Computed values

an isolated pair of neutral He and N atoms, lowest electronic state found, classical scattering by the repulsive part of the potential, by centre-of-mass energy; scalar-relativistic MP2 (remark: not checked against measurements); momentum transfer cross-section σmt at a collision energy of 100 eV: 0.572 Å²; momentum transfer cross-section σmt at a collision energy of 300 eV: 0.255 Å²; momentum transfer cross-section σmt at a collision energy of 1000 eV: 0.0759 Å²; momentum transfer cross-section σmt at a collision energy of 3000 eV: 0.0184 Å²
isolated neutral Kr–Pb diatomic system, energies in the center-of-mass system, classical scattering by the repulsive branch of the lowest state identified; scalar-relativistic CCSD(T) (remark: not checked against measurements); momentum transfer cross-section σmt at a collision energy of 100 eV: 5.65 Å²; momentum transfer cross-section σmt at a collision energy of 300 eV: 3.53 Å²; momentum transfer cross-section σmt at a collision energy of 1000 eV: 2.00 Å²; momentum transfer cross-section σmt at a collision energy of 3000 eV: 1.09 Å²
isolated neutral Co–La diatomic system, energies in the center-of-mass system, classical scattering by the repulsive branch of the lowest state identified; scalar-relativistic MP2 (remark: not checked against measurements; less sure, as one determinant describes the pair poorly; far from CCSD(T), as second order isn't enough); momentum transfer cross-section σmt at a collision energy of 100 eV: 3.96 Å²; momentum transfer cross-section σmt at a collision energy of 300 eV: 2.66 Å²; momentum transfer cross-section σmt at a collision energy of 1000 eV: 1.54 Å²; momentum transfer cross-section σmt at a collision energy of 3000 eV: 0.818 Å²
isolated neutral F–Zr diatomic system, energies in the center-of-mass system, classical scattering by the repulsive branch of the lowest state identified; scalar-relativistic Hartree-Fock (remark: not checked against measurements); momentum transfer cross-section σmt at a collision energy of 100 eV: 2.73 Å²; momentum transfer cross-section σmt at a collision energy of 300 eV: 1.66 Å²; momentum transfer cross-section σmt at a collision energy of 1000 eV: 0.844 Å²; momentum transfer cross-section σmt at a collision energy of 3000 eV: 0.380 Å²
isolated neutral I–Lu diatomic system, energies in the center-of-mass system, classical scattering by the repulsive branch of the lowest state identified; scalar-relativistic LDA (remark: not checked against measurements); momentum transfer cross-section σmt at a collision energy of 100 eV: 5.74 Å²; momentum transfer cross-section σmt at a collision energy of 300 eV: 3.64 Å²; momentum transfer cross-section σmt at a collision energy of 1000 eV: 2.06 Å²; momentum transfer cross-section σmt at a collision energy of 3000 eV: 1.16 Å²
isolated neutral F–Cd diatomic system, energies in the center-of-mass system, classical scattering by the repulsive branch of the lowest state identified; scalar-relativistic ωB97M-V (remark: not checked against measurements); momentum transfer cross-section σmt at a collision energy of 100 eV: 3.12 Å²; momentum transfer cross-section σmt at a collision energy of 300 eV: 1.83 Å²; momentum transfer cross-section σmt at a collision energy of 1000 eV: 0.917 Å²; momentum transfer cross-section σmt at a collision energy of 3000 eV: 0.426 Å²
isolated neutral B–Cr diatomic system, energies in the center-of-mass system, classical scattering by the repulsive branch of the lowest state identified; scalar-relativistic CCSD(T) (remark: not checked against measurements); momentum transfer cross-section σmt at a collision energy of 100 eV: 1.78 Å²; momentum transfer cross-section σmt at a collision energy of 300 eV: 1.00 Å²; momentum transfer cross-section σmt at a collision energy of 1000 eV: 0.426 Å²; momentum transfer cross-section σmt at a collision energy of 3000 eV: 0.169 Å²
an isolated pair of neutral Sr and I atoms, lowest electronic state found, classical scattering by the repulsive part of the potential, by centre-of-mass energy; scalar-relativistic ωB97M-V (remark: not checked against measurements); momentum transfer cross-section σmt at a collision energy of 100 eV: 5.99 Å²; momentum transfer cross-section σmt at a collision energy of 300 eV: 3.56 Å²; momentum transfer cross-section σmt at a collision energy of 1000 eV: 1.89 Å²; momentum transfer cross-section σmt at a collision energy of 3000 eV: 0.999 Å²
isolated neutral I–Os diatomic system, energies in the center-of-mass system, classical scattering by the repulsive branch of the lowest state identified; scalar-relativistic MP2 (remark: not checked against measurements); momentum transfer cross-section σmt at a collision energy of 100 eV: 5.79 Å²; momentum transfer cross-section σmt at a collision energy of 300 eV: 3.82 Å²; momentum transfer cross-section σmt at a collision energy of 1000 eV: 2.20 Å²; momentum transfer cross-section σmt at a collision energy of 3000 eV: 1.23 Å²
isolated neutral O–Zr diatomic system, energies in the center-of-mass system, classical scattering by the repulsive branch of the lowest state identified; scalar-relativistic LDA (remark: not checked against measurements); momentum transfer cross-section σmt at a collision energy of 100 eV: 2.50 Å²; momentum transfer cross-section σmt at a collision energy of 300 eV: 1.57 Å²; momentum transfer cross-section σmt at a collision energy of 1000 eV: 0.782 Å²; momentum transfer cross-section σmt at a collision energy of 3000 eV: 0.350 Å²
isolated neutral Te–Pb diatomic system, energies in the center-of-mass system, classical scattering by the repulsive branch of the lowest state identified; scalar-relativistic r²SCAN (remark: not checked against measurements); momentum transfer cross-section σmt at a collision energy of 100 eV: 6.08 Å²; momentum transfer cross-section σmt at a collision energy of 300 eV: 4.02 Å²; momentum transfer cross-section σmt at a collision energy of 1000 eV: 2.35 Å²; momentum transfer cross-section σmt at a collision energy of 3000 eV: 1.31 Å²
isolated neutral V–Se diatomic system, energies in the center-of-mass system, classical scattering by the repulsive branch of the lowest state identified; scalar-relativistic PBE0 (remark: not checked against measurements); momentum transfer cross-section σmt at a collision energy of 100 eV: 3.85 Å²; momentum transfer cross-section σmt at a collision energy of 300 eV: 2.36 Å²; momentum transfer cross-section σmt at a collision energy of 1000 eV: 1.19 Å²; momentum transfer cross-section σmt at a collision energy of 3000 eV: 0.592 Å²
isolated neutral Te–Ba diatomic system, energies in the center-of-mass system, classical scattering by the repulsive branch of the lowest state identified; scalar-relativistic r²SCAN (remark: not checked against measurements); momentum transfer cross-section σmt at a collision energy of 100 eV: 6.52 Å²; momentum transfer cross-section σmt at a collision energy of 300 eV: 3.99 Å²; momentum transfer cross-section σmt at a collision energy of 1000 eV: 2.18 Å²; momentum transfer cross-section σmt at a collision energy of 3000 eV: 1.15 Å²
isolated neutral Sc–Os diatomic system, energies in the center-of-mass system, classical scattering by the repulsive branch of the lowest state identified; scalar-relativistic PBE0 (remark: not checked against measurements); momentum transfer cross-section σmt at a collision energy of 100 eV: 3.95 Å²; momentum transfer cross-section σmt at a collision energy of 300 eV: 2.61 Å²; momentum transfer cross-section σmt at a collision energy of 1000 eV: 1.50 Å²; momentum transfer cross-section σmt at a collision energy of 3000 eV: 0.798 Å²
an isolated pair of neutral Ge and Hg atoms, lowest electronic state found, classical scattering by the repulsive part of the potential, by centre-of-mass energy; scalar-relativistic MP2 (remark: not checked against measurements); momentum transfer cross-section σmt at a collision energy of 100 eV: 4.83 Å²; momentum transfer cross-section σmt at a collision energy of 300 eV: 3.17 Å²
isolated neutral Sr–Tl diatomic system, energies in the center-of-mass system, classical scattering by the repulsive branch of the lowest state identified; scalar-relativistic Hartree-Fock (remark: not checked against measurements); momentum transfer cross-section σmt at a collision energy of 100 eV: 5.73 Å²; momentum transfer cross-section σmt at a collision energy of 300 eV: 3.57 Å²; momentum transfer cross-section σmt at a collision energy of 1000 eV: 2.03 Å²; momentum transfer cross-section σmt at a collision energy of 3000 eV: 1.11 Å²
isolated neutral P–Pt diatomic system, energies in the center-of-mass system, classical scattering by the repulsive branch of the lowest state identified; scalar-relativistic r²SCAN (remark: not checked against measurements); momentum transfer cross-section σmt at a collision energy of 100 eV: 3.93 Å²; momentum transfer cross-section σmt at a collision energy of 300 eV: 2.52 Å²; momentum transfer cross-section σmt at a collision energy of 1000 eV: 1.35 Å²; momentum transfer cross-section σmt at a collision energy of 3000 eV: 0.689 Å²
an isolated pair of neutral S and Ni atoms, lowest electronic state found, classical scattering by the repulsive part of the potential, by centre-of-mass energy; scalar-relativistic r²SCAN (remark: not checked against measurements); momentum transfer cross-section σmt at a collision energy of 100 eV: 2.84 Å²; momentum transfer cross-section σmt at a collision energy of 300 eV: 1.75 Å²; momentum transfer cross-section σmt at a collision energy of 1000 eV: 0.921 Å²; momentum transfer cross-section σmt at a collision energy of 3000 eV: 0.434 Å²
isolated neutral Kr–Cs diatomic system, energies in the center-of-mass system, classical scattering by the repulsive branch of the lowest state identified; scalar-relativistic PBE0 (remark: not checked against measurements); momentum transfer cross-section σmt at a collision energy of 100 eV: 6.09 Å²; momentum transfer cross-section σmt at a collision energy of 300 eV: 3.57 Å²; momentum transfer cross-section σmt at a collision energy of 1000 eV: 1.87 Å²; momentum transfer cross-section σmt at a collision energy of 3000 eV: 0.978 Å²
isolated neutral K–Bi diatomic system, energies in the center-of-mass system, classical scattering by the repulsive branch of the lowest state identified; scalar-relativistic MP2 (remark: not checked against measurements); momentum transfer cross-section σmt at a collision energy of 100 eV: 5.16 Å²; momentum transfer cross-section σmt at a collision energy of 300 eV: 3.09 Å²; momentum transfer cross-section σmt at a collision energy of 1000 eV: 1.62 Å²; momentum transfer cross-section σmt at a collision energy of 3000 eV: 0.832 Å²
isolated neutral Ti–V diatomic system, energies in the center-of-mass system, classical scattering by the repulsive branch of the lowest state identified; scalar-relativistic r²SCAN (remark: not checked against measurements); momentum transfer cross-section σmt at a collision energy of 100 eV: 2.93 Å²; momentum transfer cross-section σmt at a collision energy of 300 eV: 1.80 Å²; momentum transfer cross-section σmt at a collision energy of 1000 eV: 0.974 Å²; momentum transfer cross-section σmt at a collision energy of 3000 eV: 0.468 Å²
isolated neutral Li–Sr diatomic system, energies in the center-of-mass system, classical scattering by the repulsive branch of the lowest state identified; scalar-relativistic LDA (remark: not checked against measurements); momentum transfer cross-section σmt at a collision energy of 100 eV: 2.12 Å²; momentum transfer cross-section σmt at a collision energy of 300 eV: 1.03 Å²; momentum transfer cross-section σmt at a collision energy of 1000 eV: 0.419 Å²; momentum transfer cross-section σmt at a collision energy of 3000 eV: 0.152 Å²
an isolated pair of neutral He and Sr atoms, lowest electronic state found, classical scattering by the repulsive part of the potential, by centre-of-mass energy; scalar-relativistic MP2 (remark: not checked against measurements); momentum transfer cross-section σmt at a collision energy of 100 eV: 1.71 Å²; momentum transfer cross-section σmt at a collision energy of 300 eV: 0.811 Å²; momentum transfer cross-section σmt at a collision energy of 1000 eV: 0.299 Å²; momentum transfer cross-section σmt at a collision energy of 3000 eV: 0.103 Å²
an isolated pair of neutral Tc and Rh atoms, lowest electronic state found, classical scattering by the repulsive part of the potential, by centre-of-mass energy; scalar-relativistic PBE0 (remark: not checked against measurements); momentum transfer cross-section σmt at a collision energy of 100 eV: 4.44 Å²; momentum transfer cross-section σmt at a collision energy of 300 eV: 3.00 Å²; momentum transfer cross-section σmt at a collision energy of 1000 eV: 1.78 Å²; momentum transfer cross-section σmt at a collision energy of 3000 eV: 0.967 Å²